First-principles data

DFT (r2SCAN) predicts that GdThB₈ in Cmmm has a net magnetic moment of 0.0 μB per atom.
DFT (r2SCAN) predicts that Sc₈CoPt₂ in C2/m has a net magnetic moment of 0.0 μB per atom.
r²SCAN+U gives AgCu₂PdF₈ in C2/m a net magnetic moment of 0.1 μB per atom.
DFT (r2SCAN) predicts that Li₂MnNpS₄ in P2/m has a net magnetic moment of 0.0 μB per atom.